When CdSn4Se5 in I4/mmm is calculated with r2SCAN+SOC, the E_form is -0.44 eV atom⁻¹.